Calculated properties

Ag3AsSe4 (P-43m), neutral Ag-on-As antisite, 32-atom cell | DFT-r2SCAN | density of states within about 0.4 eV of the Fermi level 0.509 states/eV per atom
TiAu2 (I4/mmm), Pt substituting for Au, 1 in 18 | r2SCAN+D3(BJ)-ATM | density of states within about 0.4 eV of the Fermi level 0.539 states/eV per atom | spin polarisation near the Fermi level 26.11 % | net spin moment of the cell 2.866 μB | largest spin moment on one atom 0.557 μB
Ti8TaW27 (P3m1, #156) | DFT-PBEsol | density of states within about 0.4 eV of the Fermi level 0.731 states/eV per atom
rock-salt HfN (Fm-3m), Ga substituting for Hf, 1 in 16 | LAK | density of states within about 0.4 eV of the Fermi level 0.283 states/eV per atom